{"formula": "monoclinic hafnium dioxide", "sg": "#14", "case": "(S_O–Cu_i) defect complex, charge 0, spin 1/2, on the O site with 3 Hf at a mean 2.08 Å, about C1 symmetry, nucleus: O with 1 Cu at 1.98 Å and 3 Hf at 2.10 to 2.18 Å, 1.98 Å from the atom with the most spin", "xc": "r²SCAN on HSE06 geometries", "remark": "this charge is never the stable one; in a test radical the isotropic part was over 25% off the all-electron value", "isotropic hyperfine parameter a for ¹⁷O [MHz]": -30.6, "¹⁷O dipolar hyperfine coupling T (A∥ = a_iso + 2T) [MHz]": -9.81}
{"formula": "alpha-aluminium oxide", "case": "(N_O–Cu_i) defect complex, charge +2, spin 1, about C1 symmetry, nucleus: O with 4 Al at 1.90 to 2.08 Å and 1 Cu at 2.01 Å, 2.01 Å from the atom with the most spin", "xc": "r²SCAN on HSE06 geometries", "remark": "in a test radical the isotropic part was over 25% off the all-electron value", "isotropic hyperfine parameter a for ¹⁷O [MHz]": -10.2, "¹⁷O dipolar hyperfine coupling T (A∥ = a_iso + 2T) [MHz]": -5.39}
{"formula": "m-zirconium oxide", "case": "Ni_Zr, charge +2, spin 1, about C1 symmetry, nucleus: O with 1 Ni at 2.00 Å and 3 Zr at 2.19 to 2.66 Å, 2.93 Å from the atom with the most spin", "xc": "hybrid DFT (HSE06)", "remark": "a lower, rearranged state exists", "isotropic hyperfine parameter a for ¹⁷O [MHz]": -7.29, "¹⁷O dipolar hyperfine coupling T (A∥ = a_iso + 2T) [MHz]": -6.10, "eQV_zz/h at the ¹⁷O nucleus [MHz]": -5.58, "η": 0.41, "Voronoi spin population of the atom [electrons]": 0.083, "Ns↑ − Ns↓ in the atom's PAW sphere [electrons]": 0.002}